Calculated properties

[r²SCAN+rVV10 with HSE06 band edges] Si2Se3S (space group Cm), N on S's site, in the growth that favours it most (remark: further charges may be stable): defect formation energy E^f for a mid-gap Fermi level = 2.28 eV